We ran PBEsol ΔSCF on r2SCAN+rVV10 geometries on an S atom (bonded to H and C, and to Si of the surface) of intact adsorbed MeSH on bare Si(100), with buckled dimers (p(2×2)) (coverage 0.85 per nm²) (remark: its lab check passed, but had no case like this; at best metastable, as a reacted form is lower) and found that its S 2p3/2 core-level binding energy (CLBE, from the surface's pre-adsorption vacuum level, aligned to one measured peak) is 169.27 eV.
We ran PBEsol ΔSCF on r2SCAN+rVV10 geometries on an S atom (bonded to 2 Ru and Al of the surface) of reacted H2S (split into S (on Al and Ru) and 2 × H (on Ru)) on RuAl(110) (clean surface) (adsorption density 1.00 nm⁻²) (remark: its lab check passed, but had no case like this; other products may be lower) and found that its S 2p3/2 XPS peak position on a Fermi-referenced binding-energy scale calibrated with one measured line is 161.32 eV.
We ran RPBE ΔSCF on r2SCAN+rVV10 geometries on an S atom (bonded to 3 O and C) of intact adsorbed MeSO3H on Mo(110), with half a layer of O in threefold hollows (2×1) (coverage 0.89 per nm²) (remark: its lab check passed, but had no case like this; at best metastable, as a reacted form is lower) and found that its S 2p3/2 XPS peak position on a Fermi-referenced binding-energy scale calibrated with one measured line is 168.38 eV.
When an S atom (bonded to 3 Ir of the surface) of reacted COS (split into CO (on Ir) and S (on Ir)) on Ir(111)-(2×2) with 0.25 ML of O in fcc sites (adsorption density 0.98 nm⁻²) is calculated with PBEsol ΔSCF on r2SCAN+rVV10 geometries (remark: its lab check passed, but had no case like this; other products may be lower), the S 2p3/2 XPS peak position on a Fermi-referenced binding-energy scale calibrated with one measured line is 162.22 eV.
When an S atom (bonded to 2 H, and to Hf of the surface; donating an H bond to O) of intact adsorbed H2S on bare monoclinic HfO2(-111) (coverage 0.76 per nm²) is calculated with HSE06 ΔSCF on r2SCAN+rVV10 geometries (remark: its lab check passed, but had no case like this; at best metastable, as a reacted form is lower), the S 2p3/2 core-level binding energy (CLBE, from the surface's pre-adsorption vacuum level, aligned to one measured peak) is 168.90 eV.
We ran RPBE ΔSCF on r2SCAN+rVV10 geometries on an S atom (in F4S, which has no bond to the surface; bonded to 4 F) of reacted SF6 (split into F4S (with no bond to the surface) and 2 × F (on Ti)) on O-terminated TiN(111) (1 ML of O on the sites of the next N layer, with H on one third of the O atoms) (adsorption density 1.08 nm⁻²) (remark: its lab check passed, but had no case like this; an idealized termination; other products may be lower; a charge-transfer final state, so the main line may lie higher) and found that its S 2p3/2 XPS peak position on a Fermi-referenced binding-energy scale calibrated with one measured line is 168.15 eV.